Computed values

YNi7O12 (yttrium nickel oxide) (space group Im-3) | r2SCAN | maximum local magnetic moment: 0.92 Bohr magnetons | spontaneous magnetization: 0.45 T | magnitude of the spin polarization at the Fermi level: 78 % | energy of the lowest non-ferromagnetic order relative to the ferromagnetic state: 7 meV per magnetic atom
BiPt2Te3 (bismuth platinum telluride) (space group P-3m1) | r2SCAN | ratio of the two largest principal plasma energies (smaller/larger): 1 | solar absorptance of a flat surface: 38 % | light transmittance τv of a layer of thickness 10 nm under daylight illumination: 23 % | −Re(ε)/Im(ε) at a wavelength of 633 nm: 0.12 | R at 633 nm: 56 % | difference in %R between polarizations (λ = 633 nm): 1 points